Computed values

TaPt [Pmma] was studied in r2SCAN+SOC, where its density of states within about 0.4 eV of the Fermi level equals 0.503 states/eV per atom.

Within BEEF-vdW, 1T-VSe2 [P-3m1] (remark: doubtful: it relaxed to a cell whose proportions differ from the given one's by over 8%) is found to have a density of states within about 0.4 eV of the Fermi level of 0.664 states/eV per atom, a spin polarisation near the Fermi level of 29.54 % and a largest spin moment on one atom of 0.896 μB.

MgHfAs<sub>2</sub> [R3m] was studied in MS1, where its density of states within about 0.4 eV of the Fermi level equals 0.228 states/eV per atom.

La<sub>Ba</sub> (site 1 of 2) in 6H-BaRuO<sub>3</sub> (1 in every 6 substituted) was studied in DFT (PBEsol), where its density of states within about 0.4 eV of the Fermi level equals 0.626 states/eV per atom.

Within BEEF-vdW, Br<sub>Se</sub> (site 5 of 7) in TaPt<sub>4</sub>Se<sub>7</sub>Te<sub>3</sub> [P3m1] (1 in every 21 substituted) is found to have a density of states within about 0.4 eV of the Fermi level of 0.408 states/eV per atom.

V<sub>Ir</sub><sup>0</sup> (site 1 of 4) in ScTi<sub>2</sub>Ir<sub>9</sub> [P4/mmm] (48 atoms/cell) was studied in DFT (r2SCAN), where its density of states within about 0.4 eV of the Fermi level equals 0.817 states/eV per atom.

Within r2SCAN+rVV10, v<sub>Cr</sub><sup>0</sup> in V<sub>4</sub>CrFe<sub>3</sub> [P4/mmm] (32 atoms/cell) (remark: doubtful) is found to have a density of states within about 0.4 eV of the Fermi level of 0.767 states/eV per atom, a spin polarisation near the Fermi level of 2.52 %, a net spin moment of the cell of 5.279 μB and a largest spin moment on one atom of 2.590 μB.

Cr3PtN [Pm-3m] was studied in DFT (PBEsol) (remark: not the ground state; doubtful), where its density of states within about 0.4 eV of the Fermi level equals 1.252 states/eV per atom.

Within DFT (r2SCAN), a neutral Pd vacancy (site 3 of 3) in Pt4Pd5In4 [P-1] (26-atom cell) is found to have a density of states within about 0.4 eV of the Fermi level of 0.408 states/eV per atom.

Within DFT (PBEsol), VHfNbC<sub>3</sub> [P3m1] is found to have a density of states within about 0.4 eV of the Fermi level of 0.339 states/eV per atom.

Zr<sub>Nb</sub> (14-fold site) in Ta<sub>2</sub>Nb<sub>2</sub>W<sub>7</sub>Mo [P3m1] (1 in every 6 substituted) was studied in hybrid DFT (HSE06), where its density of states within about 0.4 eV of the Fermi level equals 0.414 states/eV per atom.

V<sub>Fe</sub><sup>0</sup> in TaFe<sub>2</sub>Pb<sub>3</sub>O<sub>9</sub> [P-3m1] (30 atoms/cell) was studied in DFT (r2SCAN), where its density of states within about 0.4 eV of the Fermi level equals 0.345 states/eV per atom, its spin polarisation near the Fermi level equals 7.27 %, its net spin moment of the cell equals 10.64 μB and its largest spin moment on one atom equals 3.814 μB.

A neutral Au vacancy (6-fold site) in SrAu3Sn3 [Pmmn] (28-atom cell) was studied in DFT (PBEsol), where its density of states within about 0.4 eV of the Fermi level equals 0.348 states/eV per atom.

Within rVV10, Se<sub>Te</sub> (6-fold site) in hexagonal Sb<sub>2</sub>Te [P-3m1] (1 in every 12 substituted) (remark: doubtful) is found to have a density of states within about 0.4 eV of the Fermi level of 0.162 states/eV per atom.

Within DFT (PBEsol), Ni substituting for Pd (next to 2 Ga, 2 In and 7 Pd) in Pd8InGa2 [Immm] (1 in 24) is found to have a density of states within about 0.4 eV of the Fermi level of 0.498 states/eV per atom.

V<sub>Cu</sub><sup>0</sup> (6-fold site) in Zr<sub>2</sub>Cu<sub>2</sub>P<sub>3</sub> [P-1] (28 atoms/cell) was studied in DFT (PBEsol), where its density of states within about 0.4 eV of the Fermi level equals 0.361 states/eV per atom.